First-principles data

Task: estimate the r2SCAN+rVV10 result for Ag1 Bi2 O6 Ru1 (R3, No. 146).
Answer: largest spin moment on one atom 1.630 μB

Q: What does AM05 give for a neutral Co vacancy defect (Vac_Co) in Co3 Sn7 (Im-3m, No. 229) (cobalt-rich, 40 atoms/cell) (remark: doubtful: it includes the strain energy of another functional's geometry)?
A: The formation energy is 1.28 eV.

Task: estimate the HSE result for the (100) surface of MnFe3 (I4/mmm) (5.1 Å film).
Answer: density of states within about 0.2 eV of the Fermi level 0.389 states/eV per atom, spin polarisation near the Fermi level -29.61 % and largest spin moment on one atom 4.130 μB

Task: estimate the optB88-vdW result for a neutral Ta vacancy defect (Vac_Ta) (next to 3 C and 3 N) in C1 N1 Ta2 (P-3m1, No. 164) (supercell size: 32 atoms).
Answer: density of states within about 0.4 eV of the Fermi level 0.436 states/eV per atom

Task: estimate the r²SCAN result for a neutral H interstitial in Ba2MgSeO6 (Fm-3m) (40-atom cell).
Answer: largest shift of a host atom 0.346 Å

Q: What does HSE12s give for the (11-20) surface of Al1 Ba1 Zn2 (R-3m, No. 166) (6.6 Å thin film)?
A: The calculated band gap is 0.00 eV.

Q: What does DFT-LDA give for Co1 Ir3 Si2 (Pmc21, No. 26)?
A: The density of states within about 0.4 eV of the Fermi level is 0.718 states/eV per atom, the spin polarisation near the Fermi level is -5.39 % and the largest spin moment on one atom is 0.398 μB.

Q: What does PET-MAD-S 1.6 (machine-learned potential) give for Hf3 N6 Ta1 Ti2 (C2/m, No. 12)?
A: The volume is 10.8 Å³ per atom.